compound & space group & system & functional & remark & result & observed \\
\hline
V$_{5}$Ru$_{2}$Fe & #139 & under uniaxial strain of -2% in the [001] direction & GGA-PBEsol & - & average volume per atom 12.4 Å³/atom & - \\
D023 Pd$_{3}$In & - & under biaxial strain of -0.5% in the (001) plane & PET-OMat-S (machine-learned potential) & - & average volume per atom 16.4 Å³/atom & - \\
InGa6P3As4 & R3m & - & SCAN+rVV10 & doubtful: it includes the strain energy of another functional's geometry & heat of formation -0.37 eV/atom & - \\
HgIn$_{4}$As$_{4}$Se & #160 & under +2.25% shear between [0001] and [1-100] & HSE & - & calculated minimum direct band gap 0.251 eV & - \\
Sb2Se3S & Cm & - & SevenNet-0+D3(BJ) (machine-learned potential) & - & average volume per atom 24.4 Å³/atom & - \\
Fe$_{6}$BSi$_{2}$ & #189 & - & HSEsol & - & DOS within ~0.2 eV of E$_{F}$ 0.299 states/eV per atom; DOS spin polarization near E$_{F}$ -57.94 %; highest spin magnetic moment among all atomic sites 2.686 μB & - \\
BeCd$_{5}$S$_{4}$Te$_{2}$ & #156 & - & HSE & - & calculated minimum direct band gap 0.658 eV; directional harmonic mean hole mass ⟨1/m$_{h}$*⟩⁻¹ 0.342 m₀ & - \\
SnHg3S4 & Amm2 & - & SevenNet-0 (machine-learned potential) & - & maximum zone-centre vibrational frequency of the computational cell 246.9 cm-1; total-energy difference E − E(ordered I-42m) 1.730 meV/atom & - \\
Ga$_{4}$AlB$_{3}$N$_{8}$ & #25 & - & r2SCAN0 & - & calculated minimum direct band gap 5.219 eV & - \\
tin selenide & #194 & - & r2SCAN+rVV10 & - & DOS within ~0.2 eV of E$_{F}$ 0.178 states/eV per atom; ⟨v$_{F}$⟩ 6.265 10⁵ m/s; G$_{VRH}$ 22.56 GPa; polycrystalline Young's modulus (Hill) 58.85 GPa; relative energy E$_{rel}$ (reference: Pnma structure) 110.2 meV/atom; ν$_{VRH}$ 0.304 & SnSe (α, Pnma): shear modulus 16 GPa, Young's modulus 39 GPa, Poisson's ratio 0.22 \\
ordered Mg$_{0.5}$Zn$_{0.5}$S$_{0.75}$Se$_{0.25}$ & #160 & - & HSE & - & calculated bandgap energy 3.10 eV & - \\
Zr$_{5}$NiZn$_{4}$ & #123 & - & MACE-MPA-0 (machine-learned potential) & - & bulk modulus 109 GPa & - \\
Ni$_{2}$FeTaO$_{6}$ & #146 & - & GGA-PBEsol & - & heat of formation -1.58 eV/atom & - \\
VSnPtS$_{6}$ & #8 & - & rev-vdW-DF2 & - & DOS within ~0.2 eV of E$_{F}$ 0.435 states/eV per atom; DOS spin polarization near E$_{F}$ 85.63 %; highest spin magnetic moment among all atomic sites 1.089 μB & - \\
Al$_{2}$TeO$_{6}$ & #162 & - & HSE06+BSE & - & lowest direct exciton binding energy 0.475 eV; lowest bright exciton energy 3.285 eV; n(589 nm) with excitonic effects 1.941 & - \\
Hf2TaSe6 & R-3 & -1.6% biaxial strain in the (0001) plane & HSE06+D3(BJ) & - & DOS within ~0.2 eV of E$_{F}$ 0.293 states/eV per atom & - \\